We ran RPBE//r2SCAN+rVV10 on the removal of one surface atom as H2O(g) on hydroxylated anatase TiO2(001), with 4.7 terminal OH per nm², after adsorbing 4.7 HF per nm² (1.28 nm² cell) (remark: not checked against measurements; a rebuilt layer, which a real surface needn't reach; an upper bound) and found that its removal energy (at the easiest site found, with any ligands taken from the surface) is 0.54 eV.